Simulation summary

r2SCAN run on rhombohedral bismuth ferrite [R3c, No. 161], bismuth-site vanadium, 1 in 8 finished: net spin magnetic moment per cell = 2 Bohr magnetons, largest single-site spin moment (m_max) = 3.872 Bohr magnetons
r2SCAN run on Heusler FeCo2Ge [Fm-3m], Pd substituting for Fe, 1 in 8 finished: density of states N(E) averaged over approximately EF ± 0.4 eV = 0.317 states/eV per atom, net spin magnetic moment per cell = 44.46 Bohr magnetons, largest single-site spin moment (m_max) = 3.141 Bohr magnetons
r2SCAN run on BaBi3 [Pm-3m, No. 221], (111) slab, 8.8 Å film finished: surface energy σ = 0.32 J/m^2
HSE06 run on MnHgSe2 [R-3m, No. 166], (11-20) slab, 8.4 Å film finished: calculated bandgap energy = 0.00 eV
vdW-DF2 run on Mo3Zn [Pm-3n], neutral H interstitial, 32-atom cell, Mo-rich (remark: doubtful: it includes the strain energy of another functional's geometry) finished: formation energy E_f = 0.65 eV
HSE06 run on HfVO4 [C2/m, No. 12], vanadium-site aluminum (Al_V), 1 in 6 finished: calculated widest band gap in the vicinity of the Fermi level = 2.595 eV, calculated electronic gap between occupied and empty levels = 2.595 eV, net spin magnetic moment per cell = 4 Bohr magnetons, largest single-site spin moment (m_max) = 0.793 Bohr magnetons
HSE06 run on Mg3Pt7, (100)-oriented film, about 14 Å thick ({110} on the underlying cubic axes) finished: density of states N(E) averaged over approximately EF ± 0.2 eV = 0.477 states/eV per atom
MS1 run on K2B2S7 [P-1, No. 2], neutral missing potassium atom (v_K), 44-atom cell finished: net spin magnetic moment per cell = 1.003 Bohr magnetons, largest single-site spin moment (m_max) = 0.068 Bohr magnetons
MEAM (force field) run on Pt3Ni7 [C2/m, No. 12] finished: volume per atom = 12.2 A^3/atom
PBEsol run on La6AgIn5, (010)-oriented film, about 8 Å thick ({110} on the underlying cubic axes), with Ga for the outermost In finished: calculated bandgap energy = 0.00 eV
PBEsol run on LaPd4Sn6 [I-42m, No. 121], (001) slab, 15.0 Å film finished: density of states N(E) averaged over approximately EF ± 0.2 eV = 0.484 states/eV per atom
PBEsol run on ScGe2TaO8 [I-4, No. 82], neutral tantalum on the germanium site (Ta_Ge) (site 1 of 2), 24-atom cell finished: calculated widest band gap in the vicinity of the Fermi level = 3.348 eV, calculated electronic gap between occupied and empty levels = 0.000 eV
N12-SX run on MgCd2HgTe4 [P3m1, No. 156] finished: calculated bandgap energy = 1.08 eV
PBEsol run on MnNiGe [Cmcm, No. 63] finished: net spin moment = 0.87 μB per atom
rev-vdW-DF2 run on SnGe3S4Se2Te2 [Cm] finished: density of states N(E) averaged over approximately EF ± 0.4 eV = 0.351 states/eV per atom
r2SCAN+D4 run on rock salt zinc oxide, oxygen-site phosphorus (P_O), 1 in 27 finished: net spin magnetic moment per cell = 1 Bohr magnetons, largest single-site spin moment (m_max) = 0.255 Bohr magnetons
HISS run on NbWSi2C4 [P3m1, No. 156], (11-20) slab, 4.7 Å film (remark: doubtful: it includes the strain energy of another functional's geometry) finished: surface energy σ = 2.14 J/m^2
AM05 run on BaOsF6 [R-3, No. 148], (11-20) slab, 7.5 Å film finished: electron work function = 4.84 eV
rev-vdW-DF2 run on PbAt2 [R-3m, No. 166], 2D sheet, 1 layer finished: ionization potential = 6.04 eV
HSE06 run on LiBaPO4 [Cc], Si substituting for P, 1 in 6 finished: lattice parameter a = 5.221 angstrom, b = 8.869 angstrom, unit-cell parameter c = 8.608 angstrom, average of the 4 shortest interatomic distances from the doping site = 1.620 angstrom, ΔV_atom/V_atom = 0.762 %
PBEsol run on B1 magnesium oxide, magnesium-site gold (Au_Mg), 1 in 16 finished: net spin magnetic moment per cell = 0.999 Bohr magnetons, largest single-site spin moment (m_max) = 0.491 Bohr magnetons
HISS run on Ba2CrO3F [P4/nmm, No. 129], (100) slab, 9.8 Å film finished: CBM depth below vacuum = 1.05 eV
r2SCAN run on AlB2-type MgB2 [P6/mmm], Bi substituting for Mg, 1 in 8 finished: energy of substitution = 3.94 eV
PBEsol run on CaRhIrSn2 [P4/nmm], (100) surface, 6.6 Å film finished: density of states N(E) averaged over approximately EF ± 0.2 eV = 0.480 states/eV per atom